DFT results

zircon-type HfO4Si, interstitial Ge (Ge_i) diffusion, path: the lowest for long-range travel along one line, charge +4 by HSE06 hybrid DFT (remark: depends on the cell's size; a rival form or path lies close; not checked against measurements) => ΔVm (> 0 if the migration barrier rises under compression) -1.0 Å3, dE_m/dε for in-plane biaxial strain, (001) plane (ε > 0 in tension) 14 meV/%, lowest (signed) strain coefficient of the migration energy among orientations, under uniaxial tension along [100] -22 meV/%, upper limit over orientations of the slope of hopping barrier versus tensile strain, uniaxial loading along [100] 35 meV/%
theta-NTa in No. 187, diffusion of N-site As via N vacancies, path: the lowest for long-range travel within one plane by RPBE (remark: a rival form or path lies close; a doubtful electronic state; not checked against measurements) => ΔVm (> 0 if the migration barrier rises under compression) 2.2 Å3, dE_m/dε for in-plane biaxial strain, (001) plane (ε > 0 in tension) -100 meV/%, lowest (signed) strain coefficient of the migration energy among orientations, under uniaxial tension along [100] -68 meV/%, upper limit over orientations of the slope of hopping barrier versus tensile strain, uniaxial loading along [100] 30 meV/%
alpha-quartz GeO2, interstitial Ni (Ni_i) diffusion, path: the lowest for long-range travel along one line, charge +2 by r2SCAN meta-GGA (remark: a rival form or path lies close; not checked against measurements) => ΔVm (> 0 if the migration barrier rises under compression) 0.8 Å3
C-type O3Sc2, diffusion of O-site F via O vacancies, path: the lowest for long-range travel, charge +1 by r2SCAN meta-GGA (remark: a rival form or path lies close; not checked against measurements) => ΔVm (> 0 if the migration barrier rises under compression) 2.3 Å3, lowest slope of migration energy vs. tensile biaxial strain in the (001) plane among hop orientations -110 meV/%, highest slope of migration energy vs. tensile biaxial strain in the (001) plane among hop orientations 75 meV/%, lowest (signed) strain coefficient of the migration energy among orientations, under uniaxial tension along [110] -51 meV/%, upper limit over orientations of the slope of hopping barrier versus tensile strain, uniaxial loading along [110] 46 meV/%
Cu2O in No. 224, interstitial Ar (Ar_i) diffusion, path: the lowest for long-range travel, charge 0 by DFT (PBEsol) (remark: not a true saddle in this method; an unconfirmed saddle; depends on the cell's size; not checked against measurements) => ΔVm (> 0 if the migration barrier rises under compression) -14.6 Å3, lowest slope of migration energy vs. tensile biaxial strain in the (001) plane among hop orientations -45 meV/%, highest slope of migration energy vs. tensile biaxial strain in the (001) plane among hop orientations 75 meV/%, lowest (signed) strain coefficient of the migration energy among orientations, under uniaxial tension along [110] -67 meV/%, upper limit over orientations of the slope of hopping barrier versus tensile strain, uniaxial loading along [110] 54 meV/%
zinc blende SZn, interstitial B (B_i) diffusion, path: the lowest for long-range travel, charge +3 by DD-r2SCAN (remark: a rival form or path lies close; not checked against measurements) => ΔVm (> 0 if the migration barrier rises under compression) -8.0 Å3, lowest slope of migration energy vs. tensile biaxial strain in the (001) plane among hop orientations 24 meV/%, highest slope of migration energy vs. tensile biaxial strain in the (001) plane among hop orientations 36 meV/%, lowest (signed) strain coefficient of the migration energy among orientations, under uniaxial tension along [110] -21 meV/%, upper limit over orientations of the slope of hopping barrier versus tensile strain, uniaxial loading along [110] 46 meV/%
diamond (C), diffusion of C-site Se via C vacancies, path: the lowest for long-range travel, charge 0 by DFT (PBEsol) (remark: depends on the cell's size; a rival form or path lies close; the same calculation in r2SCAN missed its lab check) => ΔVm (> 0 if the migration barrier rises under compression) 4.4 Å3, lowest slope of migration energy vs. tensile biaxial strain in the (001) plane among hop orientations -457 meV/%, highest slope of migration energy vs. tensile biaxial strain in the (001) plane among hop orientations 65 meV/%, lowest (signed) strain coefficient of the migration energy among orientations, under uniaxial tension along [110] -309 meV/%, upper limit over orientations of the slope of hopping barrier versus tensile strain, uniaxial loading along [110] 242 meV/%
zinc-blende InP in F-43m, K migration by the interstitial mechanism, path: the lowest for long-range travel, charge +1 by r2SCAN meta-GGA (remark: this method missed its lab check) => ΔVm (> 0 if the migration barrier rises under compression) 6.4 Å3, dE_m/dε for in-plane biaxial strain, (001) plane (ε > 0 in tension) -25 meV/%, lowest (signed) strain coefficient of the migration energy among orientations, under uniaxial tension along [110] -60 meV/%, upper limit over orientations of the slope of hopping barrier versus tensile strain, uniaxial loading along [110] 35 meV/%
BN in No. 216, interstitial Co (Co_i) diffusion, path: the lowest for long-range travel, charge +1 by r2SCAN meta-GGA (remark: a rival form or path lies close; not checked against measurements) => ΔVm (> 0 if the migration barrier rises under compression) 1.4 Å3, lowest slope of migration energy vs. tensile biaxial strain in the (001) plane among hop orientations -76 meV/%, highest slope of migration energy vs. tensile biaxial strain in the (001) plane among hop orientations -15 meV/%, lowest (signed) strain coefficient of the migration energy among orientations, under uniaxial tension along [110] -173 meV/%, upper limit over orientations of the slope of hopping barrier versus tensile strain, uniaxial loading along [110] 158 meV/%
Ag, diffusion of Ag-site Sn via Ag vacancies, path: the lowest for long-range travel by DFT (PBEsol) (remark: a rival form or path lies close; this method missed its lab check) => ΔVm (> 0 if the migration barrier rises under compression) 2.9 Å3, lowest slope of migration energy vs. tensile biaxial strain in the (111) plane among hop orientations -29 meV/%, highest slope of migration energy vs. tensile biaxial strain in the (111) plane among hop orientations -20 meV/%, lowest (signed) strain coefficient of the migration energy among orientations, under uniaxial tension along [100] -59 meV/%, upper limit over orientations of the slope of hopping barrier versus tensile strain, uniaxial loading along [100] 25 meV/%
Si2N2O in Cmc21, C migration by the interstitial mechanism, path: the lowest for long-range travel along one line, charge -2 by HSE06 hybrid DFT (remark: a rival form or path lies close; not checked against measurements) => ΔVm (> 0 if the migration barrier rises under compression) -3.4 Å3, dE_m/dε for in-plane biaxial strain, (001) plane (ε > 0 in tension) 117 meV/%, strain derivative of the migration barrier for uniaxial stress along [100] (tensile strain positive) 45 meV/%
OZn, diffusion of Zn-site Sc via Zn vacancies, path: the lowest for long-range travel within one plane, charge -1 by r2SCAN meta-GGA (remark: a rival form or path lies close; not checked against measurements) => ΔVm (> 0 if the migration barrier rises under compression) 3.3 Å3, dE_m/dε for in-plane biaxial strain, (001) plane (ε > 0 in tension) 43 meV/%, lowest (signed) strain coefficient of the migration energy among orientations, under uniaxial tension along [100] 6 meV/%, upper limit over orientations of the slope of hopping barrier versus tensile strain, uniaxial loading along [100] 19 meV/%
CuAu-I ordered As2GaIn, diffusion of As-site Se via As vacancies, an ordered alloy, path: the lowest for long-range travel within one plane, charge +2 by DFT (PBEsol) (remark: the pair may not be bound; a rival form or path lies close; not checked against measurements) => ΔVm (> 0 if the migration barrier rises under compression) 7.9 Å3, dE_m/dε for in-plane biaxial strain, (001) plane (ε > 0 in tension) -125 meV/%, min. dE_m/dε over orientations (uniaxial stress ∥ [100], tetragonal cell, tensile ε > 0) -86 meV/%, max. dE_m/dε over orientations (uniaxial stress ∥ [100], tetragonal cell, tensile ε > 0) -28 meV/%
bromellite (BeO), interstitial W (W_i) diffusion, path: the lowest for long-range travel within one plane, charge +2 by HSE06 hybrid DFT (remark: a rival form or path lies close; not checked against measurements) => ΔVm (> 0 if the migration barrier rises under compression) 2.5 Å3
AsGa, interstitial He (He_i) diffusion, path: the lowest for long-range travel, charge 0 by DFT (PBEsol) (remark: the same calculation in r2SCAN missed its lab check) => ΔVm (> 0 if the migration barrier rises under compression) 2.8 Å3, dE_m/dε for in-plane biaxial strain, (001) plane (ε > 0 in tension) -13 meV/%, lowest (signed) strain coefficient of the migration energy among orientations, under uniaxial tension along [110] -22 meV/%, upper limit over orientations of the slope of hopping barrier versus tensile strain, uniaxial loading along [110] 9 meV/%
α-Ti, interstitial He (He_i) diffusion, path: the lowest for long-range travel by DFT (PBEsol) (remark: a rival form or path lies close; this method missed its lab check) => ΔVm (> 0 if the migration barrier rises under compression) 0.2 Å3, dE_m/dε for in-plane biaxial strain, (001) plane (ε > 0 in tension) -1 meV/%, lowest (signed) strain coefficient of the migration energy among orientations, under uniaxial tension along [100] -28 meV/%, upper limit over orientations of the slope of hopping barrier versus tensile strain, uniaxial loading along [100] 14 meV/%
θ-Al2O3 in C2/m, Cr migration by the interstitial mechanism, path: the lowest for long-range travel along one line, charge 0 by r2SCAN meta-GGA (remark: a rival form or path lies close; not checked against measurements) => ΔVm (> 0 if the migration barrier rises under compression) -0.2 Å3